Computed values

An F atom (bonded to C, and to Ti of the surface) of intact adsorbed octafluorocyclobutane on clean C54-TiSi2(001) (areal coverage of 0.64 per square nanometer) was studied in r²SCAN+rVV10 (remark: the thin slab distorts; the surface is metastable, as it has a lower form; at best metastable, as a reacted form is lower), where its bond length F-C equals 1.36 Å, its bond length F-Ti (to the surface) equals 2.40 Å and its height above the adsorbate-free surface's top heavy atom equals 2.4 Å.
Within r²SCAN+rVV10, an F atom (bonded to C, and to Ti of the surface) of intact adsorbed hexafluoroacetylacetone (enol) on clean anatase TiO2(101) (areal coverage of 0.86 per square nanometer) (remark: at best metastable, as a reacted form is lower) is found to have a bond length F-C of 1.39 Å, a bond length F-Ti (to the surface) of 2.49 Å and a height above the adsorbate-free surface's top heavy atom of 1.4 Å.